{"formula": "CdHg5Se2Te4", "sg": "Cm", "case": "under an applied pressure of 3 GPa", "xc": "DFT-r2SCAN", "longest distance from Se to its first shell of neighbours [Å]": 2.675, "change in volume [%]": -5.840}
{"formula": "CdGaSbS", "sg": "R3m", "case": "biaxial ε∥ = -0.8%, (11-20) plane", "xc": "DFT-HSE06", "volume [Å³/atom]": 27.0}